Calculated properties

| Crystal | Space group | Case | Theory | Result |
|---|---|---|---|---|
| tantalum nitride | P-6m2 | WC prototype, [0001] tensile loading, all other stresses zero | r2SCAN | smallest Christoffel matrix eigenvalue ρv² over all directions at 10% tensile strain 127.8 GPa; smallest Christoffel matrix eigenvalue ρv² over all directions at 15% tensile strain 70.0 GPa |
| W | Im-3m | in hydrostatic tension | r2SCAN | stiffness of the softest long-wavelength acoustic mode at 8% mean linear strain 62.8 GPa; stiffness of the softest long-wavelength acoustic mode at 10% mean linear strain 46.8 GPa |
| AlN | P63mc | wurtzite structure, in compression along [0001], other stresses relaxed | r2SCAN | smallest eigenvalue ρv² of the acoustic tensor under 8% compressive strain 27.2 GPa |
| MoSi2 | I4/mmm | C11b structure, under a constant hydrostatic tension of 2 GPa, in shear on (110) along [1-11], other stresses relaxed, stress and strain counted from the hydrostatic state | r2SCAN | minimum acoustic wave modulus ρv_min² (21% shear strain) 46.7 GPa |